Calculated properties

| Compound | Case | Functional | Result |
|---|---|---|---|
| the second intermediate in the aqueous cleavage of the Si-O bond of Si(OH)2F-OSiH3 (a cluster model of SiO2) by acid hydrolysis with H3O⁺ | 2 further explicit waters, etchant at 1 mol/L, associative path; at this point: adduct | ωB97M-V/SMD//B3LYP-D4 | Wiberg index of the scissile Si–O bond to the leaving group 0.36; IAO atomic charge at the Si centre 1.94 e; charge of the departing O atom in the intrinsic atomic orbital basis -0.83 e |
| the second transition state in the aqueous cleavage of the Si-O bond of SiF3-OSiF3 (a cluster model of SiO2) by HF with H3O⁺ | 3 further explicit waters, etchant at 1 mol/L, its parts already together, associative path; at this point: Si-O forms | ωB97M-V/SMD//B3LYP-D4 | Wiberg index of the scissile Si–O bond to the leaving group 0.60; IAO atomic charge at the Si centre 2.06 e; charge of the departing O atom in the intrinsic atomic orbital basis -1.02 e; WBI(Si–O, forming) 0.05 |
| first transition state in the aqueous cleavage of the Si-O bond of Si(OSiH3)2(CH3)-OSiH3 (a cluster model of a low-k organosilicate) by OH⁻ with N(CH3)4⁺ | 3 further explicit waters, etchant at 1 mol/L, its parts already together, associative path; at this point: Si-O forms | ωB97M-V/SMD//B3LYP-D4 | Wiberg index of the scissile Si–O bond to the leaving group 0.71; IAO atomic charge at the Si centre 1.78 e; charge of the departing O atom in the intrinsic atomic orbital basis -1.00 e; WBI(Si–O, forming) 0.17 |
| the first intermediate in the aqueous cleavage of the Si-O bond of Si(OH)F2-OH by F⁻ | 3 further explicit waters, etchant at 1 mol/L, associative path; at this point: adduct | ωB97M-V/SMD//B3LYP-D4 | Wiberg index of the scissile Si–O bond to the leaving group 0.69; IAO atomic charge at the Si centre 2.00 e; charge of the departing O atom in the intrinsic atomic orbital basis -0.89 e |
| SiO2 cluster model Si(OH)3-OSi(OH)3 in the intermediate state of its Si–O bond-breaking reaction with HF2⁻ in water | 2 further explicit waters, etchant at 1 mol/L, associative path; at this point: adduct | ωB97M-V/SMD//B3LYP-D4 | Wiberg index of the scissile Si–O bond to the leaving group 0.66; IAO atomic charge at the Si centre 1.92 e; charge of the departing O atom in the intrinsic atomic orbital basis -1.03 e; new-bond Si–F Wiberg index 0.46 |
| the transition state in the aqueous cleavage of the Si-O bond of SiH3-OSiH3 (a cluster model of hydrogen silsesquioxane) by H3PO4 | 3 further explicit waters, etchant at 1 mol/L, direct path with no adduct; at this point: Si-O forms, Si-O breaks and 3 H transfers | ωB97M-V/SMD//B3LYP-D4 | Wiberg index of the scissile Si–O bond to the leaving group 0.50; IAO atomic charge at the Si centre 0.98 e; charge of the departing O atom in the intrinsic atomic orbital basis -1.01 e; WBI(Si–O, forming) 0.35 |
| TS2 of the aqueous Si(OH)3-OSiH3 + H2O reaction assisted by HF (Si–O cleavage, cluster model of SiO2) | 3 further explicit waters, etchant at 1 mol/L, associative path; at this point: H transfer | ωB97M-V/SMD//B3LYP-D4 | Wiberg index of the scissile Si–O bond to the leaving group 0.67; IAO atomic charge at the Si centre 1.88 e; charge of the departing O atom in the intrinsic atomic orbital basis -1.02 e |
| third intermediate in the aqueous cleavage of the Si-O bond of SiF3-OSi(OSiH3)3 (a cluster model of SiO2) by HF with H3O⁺ | 3 further explicit waters, etchant at 1 mol/L, its parts already together, associative path; at this point: adduct | ωB97M-V/SMD//B3LYP-D4 | Wiberg index of the scissile Si–O bond to the leaving group 0.38; IAO atomic charge at the Si centre 2.01 e; charge of the departing O atom in the intrinsic atomic orbital basis -0.83 e |
| first transition state in the aqueous cleavage of the Si-O bond of Si(OSi(OH)3)F2-OSi(OH)3 (a cluster model of SiO2) by H3PO4 | 3 further explicit waters, etchant at 1 mol/L, associative path; at this point: Si-O forms | ωB97M-V/SMD//B3LYP-D4 | Wiberg index of the scissile Si–O bond to the leaving group 0.73; IAO atomic charge at the Si centre 2.03 e; charge of the departing O atom in the intrinsic atomic orbital basis -1.02 e; WBI(Si–O, forming) 0.21 |
| first intermediate in the aqueous cleavage of the Si-O bond of SiF3-OB(OH)3⁻ (a cluster model of borosilicate glass) by H3PO4 | 3 further explicit waters, etchant at 1 mol/L, associative path; at this point: adduct | ωB97M-V/SMD//B3LYP-D4 | Wiberg index of the scissile Si–O bond to the leaving group 0.72; IAO atomic charge at the Si centre 2.01 e; charge of the departing O atom in the intrinsic atomic orbital basis -0.92 e |
| the second intermediate in the aqueous cleavage of the Si-O bond of SiF3-OSiH3 (a cluster model of SiO2) by water (helped by F⁻) | 3 further explicit waters, etchant at 1 mol/L, associative path; at this point: adduct | ωB97M-V/SMD//B3LYP-D4 | Wiberg index of the scissile Si–O bond to the leaving group 0.55; IAO atomic charge at the Si centre 1.97 e; charge of the departing O atom in the intrinsic atomic orbital basis -1.02 e |
| intermediate in the aqueous cleavage of the Si-O bond of Si(OH)2-O in the ring Si(OH)2O(SiH2O)3 (a cluster model of SiO2) by HF2⁻ | 3 further explicit waters, etchant at 1 mol/L, associative path; at this point: adduct | ωB97M-V/SMD//B3LYP-D4 | Wiberg index of the scissile Si–O bond to the leaving group 0.64; IAO atomic charge at the Si centre 1.90 e; charge of the departing O atom in the intrinsic atomic orbital basis -1.01 e; new-bond Si–F Wiberg index 0.44 |
| second activated complex formed as HF splits the silicon–oxygen bond of SiF3-OSiH3 (a cluster mimicking SiO2) in aqueous solution | 3 further explicit waters, etchant at 1 mol/L, associative path; at this point: Si-O forms and H transfer | ωB97M-V/SMD//B3LYP-D4 | Wiberg index of the scissile Si–O bond to the leaving group 0.61; IAO atomic charge at the Si centre 2.04 e; charge of the departing O atom in the intrinsic atomic orbital basis -0.99 e; WBI(Si–O, forming) 0.06 |
| TS2 (Si–O bond cleavage, SiO2 model cluster Si(OSiH3)2Cl-OSiH3, aqueous HF + H3O⁺ etchant) | 3 further explicit waters, etchant at 1 mol/L, its parts already together, associative path; at this point: H transfer | ωB97M-V/SMD//B3LYP-D4 | Wiberg index of the scissile Si–O bond to the leaving group 0.48; IAO atomic charge at the Si centre 1.83 e; charge of the departing O atom in the intrinsic atomic orbital basis -0.90 e |
| fourth intermediate in the aqueous cleavage of the Si-O bond of SiF3-OSiH3 (a cluster model of SiO2) by water (helped by F⁻) | 3 further explicit waters, etchant at 1 mol/L, associative path; at this point: adduct | ωB97M-V/SMD//B3LYP-D4 | Wiberg index of the scissile Si–O bond to the leaving group 0.67; IAO atomic charge at the Si centre 2.00 e; charge of the departing O atom in the intrinsic atomic orbital basis -1.02 e |
| third transition state in the aqueous cleavage of the Si-O bond of Si(OSiH3)3-OSiH3 (a cluster model of SiO2) by HF with H3O⁺ | 3 further explicit waters, etchant at 1 mol/L, its parts already together, associative path; at this point: Si-O breaks | ωB97M-V/SMD//B3LYP-D4 | Wiberg index of the scissile Si–O bond to the leaving group 0.21; IAO atomic charge at the Si centre 1.94 e; charge of the departing O atom in the intrinsic atomic orbital basis -0.85 e |
| third transition state of the Si-O cleavage reaction in the aqueous etching of SiO2 by NH3 (modeled with the Si(OSiH3)2(OH)-OSiH3 cluster) | 3 further explicit waters, etchant at 1 mol/L, associative path; at this point: 2 H transfers | ωB97M-V/SMD//B3LYP-D4 | Wiberg index of the scissile Si–O bond to the leaving group 0.55; IAO atomic charge at the Si centre 1.78 e; charge of the departing O atom in the intrinsic atomic orbital basis -1.01 e |
| third transition state in the aqueous cleavage of the Si-O bond of Si(OH)2-O in the ring Si(OH)2O(Si(OH)2O)3 (a cluster model of SiO2) by HF with H3O⁺ | 3 further explicit waters, etchant at 1 mol/L, its parts already together, associative path; at this point: H transfer | ωB97M-V/SMD//B3LYP-D4 | Wiberg index of the scissile Si–O bond to the leaving group 0.43; IAO atomic charge at the Si centre 1.92 e; charge of the departing O atom in the intrinsic atomic orbital basis -0.94 e |
| the second transition state in the aqueous cleavage of the Si-O bond of Si(NH2)2(OH)-OSiH3 (a cluster model of silicon oxynitride) by water | 3 further explicit waters, in pure water, associative path; at this point: H transfer | ωB97M-V/SMD//B3LYP-D4 | Wiberg index of the scissile Si–O bond to the leaving group 0.65; IAO atomic charge at the Si centre 1.83 e; charge of the departing O atom in the intrinsic atomic orbital basis -1.03 e |
| second transition state in the aqueous cleavage of the Si-O bond of Si(OSi(OH)3)(OH)2-OSi(OH)3 (a cluster model of SiO2) by H3PO4 | 3 further explicit waters, etchant at 1 mol/L, associative path; at this point: Si-O breaks and H transfer | ωB97M-V/SMD//B3LYP-D4 | Wiberg index of the scissile Si–O bond to the leaving group 0.43; IAO atomic charge at the Si centre 1.88 e; charge of the departing O atom in the intrinsic atomic orbital basis -0.94 e |
| third transition state in the aqueous cleavage of the Si-O bond of Si(OH)3-OSiH3 (a cluster model of SiO2) by water | 3 further explicit waters, in pure water, associative path; at this point: H transfer | ωB97M-V/SMD//B3LYP-D4 | Wiberg index of the scissile Si–O bond to the leaving group 0.42; IAO atomic charge at the Si centre 1.87 e; charge of the departing O atom in the intrinsic atomic orbital basis -0.91 e |
| first transition state in the aqueous cleavage of the Si-O bond of Si(OH)F2-OH by HF2⁻ | 3 further explicit waters, etchant at 1 mol/L, associative path; at this point: Si-F forms | ωB97M-V/SMD//B3LYP-D4 | Wiberg index of the scissile Si–O bond to the leaving group 0.81; IAO atomic charge at the Si centre 2.01 e; charge of the departing O atom in the intrinsic atomic orbital basis -0.94 e; WBI(Si–F, forming) 0.19 |
| second transition state in the aqueous cleavage of the Si-O bond of SiF2-O in the ring SiF2O(SiH2O)3 (a cluster model of SiO2) by acid hydrolysis with H3O⁺ | 3 further explicit waters, etchant at 1 mol/L, associative path; at this point: H transfer | ωB97M-V/SMD//B3LYP-D4 | Wiberg index of the scissile Si–O bond to the leaving group 0.69; IAO atomic charge at the Si centre 1.97 e; charge of the departing O atom in the intrinsic atomic orbital basis -1.02 e |
| the second intermediate in the aqueous cleavage of the Si-O bond of Si(OH)2-O in the ring Si(OH)2O(SiH2O) (a cluster model of strained SiO2) by OH⁻ | 3 further explicit waters, etchant at 1 mol/L, associative path; at this point: adduct | ωB97M-V/SMD//B3LYP-D4 | Wiberg index of the scissile Si–O bond to the leaving group 0.51; IAO atomic charge at the Si centre 1.85 e; charge of the departing O atom in the intrinsic atomic orbital basis -1.08 e |
| second intermediate along the reaction coordinate for Si–O cleavage by OH⁻ in water (SiO2 modeled as a SiF3-OSi(OH)3 cluster) | 3 further explicit waters, etchant at 1 mol/L, associative path; at this point: adduct | ωB97M-V/SMD//B3LYP-D4 | Wiberg index of the scissile Si–O bond to the leaving group 0.56; IAO atomic charge at the Si centre 1.94 e; charge of the departing O atom in the intrinsic atomic orbital basis -1.05 e |
| the second transition state in the aqueous cleavage of the Si-O bond of Si(OH)2F-OH by HF with H3O⁺ | 3 further explicit waters, etchant at 1 mol/L, its parts already together, associative path; at this point: H transfer | ωB97M-V/SMD//B3LYP-D4 | Wiberg index of the scissile Si–O bond to the leaving group 0.49; IAO atomic charge at the Si centre 1.99 e; charge of the departing O atom in the intrinsic atomic orbital basis -0.78 e |
| second intermediate in the aqueous cleavage of the Si-O bond of Si(OSiH3)F2-OSiH3 (a cluster model of SiO2) by H3PO4 with H3O⁺ | 3 further explicit waters, etchant at 1 mol/L, its parts already together, associative path; at this point: adduct | ωB97M-V/SMD//B3LYP-D4 | Wiberg index of the scissile Si–O bond to the leaving group 0.71; IAO atomic charge at the Si centre 1.99 e; charge of the departing O atom in the intrinsic atomic orbital basis -1.01 e |
| the second transition state in the aqueous cleavage of the Si-O bond of Si(OH)2-O in the ring Si(OH)2O(SiH2O) (a cluster model of strained SiO2) by OH⁻ | 3 further explicit waters, etchant at 1 mol/L, associative path; at this point: H transfer | ωB97M-V/SMD//B3LYP-D4 | Wiberg index of the scissile Si–O bond to the leaving group 0.61; IAO atomic charge at the Si centre 1.82 e; charge of the departing O atom in the intrinsic atomic orbital basis -1.07 e |
| second transition state of water attack on the SiO2 model cluster Si(OH)3-OSi(OH)3 in aqueous solution (Si–O cleavage pathway) | 1 further explicit water, in pure water, associative path; at this point: Si-O breaks and 2 H transfers | ωB97M-V/SMD//B3LYP-D4 | Wiberg index of the scissile Si–O bond to the leaving group 0.49; IAO atomic charge at the Si centre 1.88 e; charge of the departing O atom in the intrinsic atomic orbital basis -1.02 e |
| second intermediate in the aqueous cleavage of the Si-O bond of SiF3-OSO2OH (a cluster model of SiO2 in sulfuric acid) by F⁻ | 3 further explicit waters, etchant at 1 mol/L, associative path; at this point: adduct | ωB97M-V/SMD//B3LYP-D4 | Wiberg index of the scissile Si–O bond to the leaving group 0.49; IAO atomic charge at the Si centre 1.99 e; charge of the departing O atom in the intrinsic atomic orbital basis -0.95 e |
| first transition state in the aqueous cleavage of the Si-O bond of Si(NHSiH3)(OSiH3)(OH)-OSiH3 (a cluster model of silicon oxynitride) by OH⁻ | 3 further explicit waters, etchant at 1 mol/L, associative path; at this point: Si-O forms and H transfer | ωB97M-V/SMD//B3LYP-D4 | Wiberg index of the scissile Si–O bond to the leaving group 0.65; IAO atomic charge at the Si centre 1.85 e; charge of the departing O atom in the intrinsic atomic orbital basis -1.02 e; WBI(Si–O, forming) 0.15 |
| fourth transition state in the aqueous cleavage of the Si-O bond of Si(OH)F2-OSiH3 (a cluster model of SiO2) by HF2⁻ | 3 further explicit waters, etchant at 1 mol/L, associative path; at this point: Si-O breaks | ωB97M-V/SMD//B3LYP-D4 | Wiberg index of the scissile Si–O bond to the leaving group 0.07; IAO atomic charge at the Si centre 2.03 e; charge of the departing O atom in the intrinsic atomic orbital basis -0.90 e |